DFT results

[r2SCAN] Nb2PtAl3 (space group Cmmm): density of states within about 0.2 eV of the Fermi level = 0.322 states/eV per atom
[PBEsol] Na₂SnSTe₂ (space group #156), at the lattice parameters of Ag₂SnSTe₂ (remark: without LO-TO splitting): highest zone-center phonon frequency = 244 cm⁻¹
[MACE-MPA-0 (machine-learned potential)] ZrNi₂Ge (space group #194) (remark: without LO-TO splitting): highest zone-center phonon frequency = 242 cm⁻¹
[r2SCAN] Mg₂AgGaSe₄ (space group #121): static dielectric constant = 8.0
[vdW-DF2] Sc4HfZrCo6 (space group I4/mmm): density of states within about 0.4 eV of the Fermi level = 0.595 states/eV per atom, spin polarisation near the Fermi level = 19.87 %, largest spin moment on one atom = 0.700 μB
[HLE16] ordered MgS₀.₅Te₀.₅ (space group #122): calculated band gap = 3.57 eV
[SCAN+rVV10] In2SeBr2Cl2 (space group Fmmm): volume = 31.5 Å³ per atom
[r2SCAN] Mg5S4Te (space group I-4m2), +2.25% biaxial strain in the (001) plane, other dimensions held: calculated band gap = 2.24 eV
[HSE06] Ag₂AsS₃ (space group #44), (100) in-plane biaxial strain of -1.5% (remark: doubtful: it relaxed to a cell whose proportions differ from the given one's by over 8%): volume = 22.6 Å³ per atom
[r2SCAN] wurtzite beryllia (space group #186), +1% [1-100] uniaxial strain: lattice constant a = 2.709 Å, lattice constant c = 4.364 Å, density = 3.013 g/cm³, mean distance to the nearest neighbour = 1.645 Å, shortest distance from Be to its first shell of neighbours = 1.645 Å, longest distance from Be to its first shell of neighbours = 1.652 Å [measured: unstrained BeO (P63mc): density = 3 g/cm³ (fiber); unstrained BeO (wurtzite, P63mc): a = 2.698, c = 4.379 Å]
[PBEsol] Rh₃CuAl₄ (space group #123): lowest optical phonon at the zone centre (negative if imaginary) = 94.05 cm⁻¹
[PBEsol] AgHg₂AlTe₄ (space group #121): elastic constant C44 = 21.92 GPa, Poisson's ratio (Hill average) = 0.347, longitudinal speed of sound in a polycrystal = 3.135 km/s, transverse speed of sound in a polycrystal = 1.519 km/s, elastic Debye temperature = 159.9 K
[PBEsol] Y3As2Bi (space group P-3m1): volume = 25.7 Å³ per atom
[PBEsol] Mg₂Zn₂S₃Te (space group #156) (remark: without LO-TO splitting): highest zone-center phonon frequency = 387 cm⁻¹
[r2SCAN] PdAu2InSb2 (space group P-4m2): density = 10.31 g/cm³, mean distance to the nearest neighbour = 2.822 Å, lattice constant a = 4.673 Å, lattice constant c = 6.333 Å, mean distance from the Pd site to its 4 nearest neighbours = 2.824 Å
[LDA] Ag₂HfBr₄Cl₂ (space group #12): energy of mixing from Ag2HfCl6 and Ag2HfBr6 in the P-31m structure = -1.688 meV/atom, hole mass (harmonic mean over directions) = 0.767 m_e, highest zone-centre vibration of the computed cell = 295.8 cm⁻¹
[OFR2] WTaSi2C4 (space group P3m1) (remark: doubtful: it includes the strain energy of another functional's geometry): formation energy = 0.07 eV per atom
[LDA] CsNaMg₂As₂ (space group #99): mean electron effective mass = 0.13 electron masses
[PBEsol] KSnAs (space group R3m): mean electron effective mass = 0.08 electron masses
[PET-OMAD-S (machine-learned potential)] In₂Ga₂SbAs₃ (space group #99): bulk modulus = 53 GPa
[LDA] CuCd₂GaS₄ (space group #82): formation energy = -0.68 eV per atom
[HSE12] ScPtNi₂ (space group #123), at 10 GPa: density of states within about 0.2 eV of the Fermi level = 0.254 states/eV per atom, spin polarisation near the Fermi level = -25.17 %, largest spin moment on one atom = 0.748 μB
[PET-OMat-S (machine-learned potential)] Sc₂ZrZnCu₂Al₃ (space group #38): lowest optical phonon at the zone centre (negative if imaginary) = 123.3 cm⁻¹
[PET-OMat-S (machine-learned potential)] Fe₅W₃ (space group #155): elastic constant C44 = 100.5 GPa, Poisson's ratio (Hill average) = 0.337, longitudinal speed of sound in a polycrystal = 4.928 km/s, transverse speed of sound in a polycrystal = 2.444 km/s, elastic Debye temperature = 347.6 K
[HSE06] ThCr2Si2-type LaNi₂As₂: volume = 16.9 Å³ per atom
[PBEsol] PdAl₂ (space group #225), (001) in-plane biaxial strain of +3.6%: volume = 17.5 Å³ per atom
[HSE06] Mg₃BeN₂O (space group #123): mean electron effective mass = 0.28 electron masses
[vdW-DF3-opt2] Y₂CuAl₃ (space group #8): formation energy = -0.50 eV per atom
[PBEsol] gamma''-NbNi3 (space group I4/mmm), -1% uniaxial strain along [001] (remark: without LO-TO splitting): highest zone-center phonon frequency = 248 cm⁻¹
[HSE06] MnFe₂Pt (space group #139) (remark: not the ground state): formation energy = -0.27 eV per atom
[HSE06] InAl₂P₂Sb (space group #44): calculated smallest direct gap = 0.868 eV
[PBEsol] Mg4Cd2TeSe5 (space group P1): formation energy = -0.93 eV per atom